Simulation summary

crystal, space group, system, functional, remark, result
bixbyite In2O3, Ia-3, "Ga on In's site next to Zn on In's site, charge 0, spin 1/2, on the In site with 6 O at a mean 2.18 Å and the In site with 6 O at a mean 2.19 Å, about C1 symmetry, nucleus: O with 1 Ga at 2.12 Å and 2 In at 2.21 to 2.31 Å, with the most spin", HSE06, "a lower, rearranged state exists", isotropic hyperfine parameter a for ¹⁷O -48.7 MHz; ¹⁷O anisotropic HFCC A_aniso (A∥ = A_iso + 2A_aniso) -125 MHz; ¹⁷O CQ -13.3 MHz; quadrupolar asymmetry parameter ηQ 0.11; spin density integrated over the atom's Voronoi cell 0.845 electrons; PAW-sphere s spin population of the atom 0.012 electrons
clean β-Si₃N₄(0001) surface, -, "surface Si atom (bonded to 3 N, and to N of the adsorbate; 0.2 Å below the adsorbate-free surface's top heavy atom) beside reacted SiH2(NEt2)2 (split into C8H21N2Si (on N and Si) and H (on Si)), coverage 0.67 per nm²", r²SCAN+rVV10, "the surface is metastable, as it has a lower form; other products may be lower", smallest bonded Si–N distance 1.62 Å; maximum Si–N bond length 1.79 Å; d(Si–N_ads) 1.95 Å
atomic sulfur adsorbed on the aluminum-terminated (110) surface of Al₃Ti, -, "1.4 S atoms/nm², most stable site", rev-vdW-DF2, -, S height above the topmost atoms of the clean surface 1.25 Å; nearest-neighbor S–Al distance 2.25 Å; nearest-neighbor S–Ti distance 2.63 Å; q_Bader(S) -1.44 e
rhombohedral molybdenum disulphide, -, interstitial K atom, DD-RSH-CAM, a lower state may be missing; this method missed its lab check, highest stable charge state 1 e; lowest thermodynamically stable charge state 0.00 e
monoclinic ZrO2, P21/c, "Os on Zr's site, charge 0, spin 1, about C1 symmetry, nucleus: O with 1 Os at 2.04 Å and 2 Zr at 2.11 to 2.18 Å, 2.04 Å from the atom with the most spin", HSE06, -, isotropic hyperfine parameter a for ¹⁷O -1.03 MHz; ¹⁷O anisotropic HFCC A_aniso (A∥ = A_iso + 2A_aniso) -4.75 MHz; ¹⁷O CQ -4.74 MHz; quadrupolar asymmetry parameter ηQ 0.23; spin density integrated over the atom's Voronoi cell 0.058 electrons; p-projected spin magnetization within the atom's PAW sphere 0.032 electrons
zinc blende gallium phosphide, No. 216, "pair made of an interstitial H atom and substitutional Zn on the Ga site, charge -1, spin 1/2, about Cs symmetry, nucleus: P with 1 H at 1.51 Å, 3 Ga at 2.34 to 2.58 Å and 1 Zn at 2.42 Å, 2.58 Å from the atom with the most spin", HSE06, this charge is never the stable one, spin density integrated over the atom's Voronoi cell 0.098 electrons; PAW-sphere s spin population of the atom 0.016 electrons; p-projected spin magnetization within the atom's PAW sphere -0.017 electrons; Nd↑ − Nd↓ in the atom's PAW sphere 0.042 electrons
HI adsorbed on Rh(111) already carrying 9.9 CO adsorbates per square nanometre, -, 1.01 nm² cell, r²SCAN+rVV10//rev-vdW-DF2, "the same calculation in rev-vdW-DF2 missed its lab check on clean surfaces; the layer rearranges into a higher form than its reference, and a lower one may exist; an adsorbed state may be short-lived; the slab's lower magnetic state isn't used", ΔE_ads relative to the clean surface (positive = weaker adsorption) 0.14 eV
OH-terminated a-InGaZnO₄ with 6.9 HCl/nm² adsorbed (rearranged structure), -, "removal of one surface atom as ZnCl2(g), 1.16 nm² cell", r²SCAN+rVV10, "not checked against measurements; a rebuilt layer, which a real surface needn't reach; an upper bound; one patch of a glass that a learned potential made", "energy of removal at the most favourable site found, using surface ligands where any are needed 2.30 eV"